When crystalline V3HfN4 deposited on a-HfO2, with 7 O/nm² at the interface is calculated with r²SCAN (remark: a learned potential made the glass; this method failed its lab check), the effective work function is 5.655 eV. We ran HSE06 + spin-orbit coupling on the CdxMg1−xTe (x = 0.6875)/InxGa1−xSb (x = 0.9375) heterojunction grown on Cd0.6875Mg0.3125Te(110) and found that its valence band discontinuity ΔEv (positive if higher in Cd0.6875Mg0.3125Te) is -0.945 eV, its calculated band gap Eg of Cd0.6875Mg0.3125Te is 1.743 eV and its calculated band gap Eg of In0.9375Ga0.0625Sb is 0.057 eV. When Fd-3m La2Hf2O7(110) deposited on Fm-3m PbTe(110) is calculated with r²SCAN+rVV10, the work of separation is 0.44 J/m2, the shortest distance across the interface is 2.29 Å and the dipole-induced potential shift at the interface is -1.83 eV. We ran HSE06 on O as an interstitial at the interface of Er3Si5(11-21) on Si(001) (1.69×10¹⁴ per cm²) (remark: a coarse k-mesh; an idealized interface; the same calculation in r2SCAN failed its lab check) and found that its change in n-type Schottky barrier height (doped − undoped) is -0.31 eV. When R-3m Bi2Te3(0001) deposited on P63mc ZnS(0001)A [4H polytype] is calculated with r²SCAN+rVV10, the work of separation is 0.24 J/m2, the shortest distance across the interface is 2.51 Å and the dipole-induced potential shift at the interface is -0.15 eV. When a Cmcm LaRh(010)/P21/c La2SiO5(10-1) Schottky contact is calculated with r²SCAN+rVV10 with HSE06 band edges (remark: this method failed a lab check: a barrier's change between two metals on one substrate), the n-type barrier height is 1.68 eV and the p-type barrier height is 4.56 eV. We ran r²SCAN+rVV10 on the β-NaFeO2-type LiGaO2(100)–Pd(111) interface and found that its metal–substrate distance is 2.06 Å. We ran r²SCAN+rVV10 on Cr(110) on ThO2(111) (fluorite structure) and found that its metal–substrate distance is 1.52 Å. When 4H-SiC(000-1) covered by NbN is calculated with r²SCAN with HSE06 band edges (remark: this method failed its lab check), the n-type barrier height is 1.23 eV and the p-type barrier height is 1.90 eV. When I41/amd MoB(001) deposited on Ibam SiS2(010) is calculated with r²SCAN+rVV10, the shortest distance across the interface is 2.04 Å and the dipole-induced potential shift at the interface is 0.09 eV. We ran dielectric-dependent PBE0 on the a-Si0.6Hf0.4O1.71N0.19/Si3Ge interface (remark: a learned potential made the glass; this method failed its lab check) and found that its calculated gate dielectric bandgap is 7.166 eV. When TiGe2 on Si(111) is calculated with r²SCAN, the interfacial energy γ is 0.94 J/m2.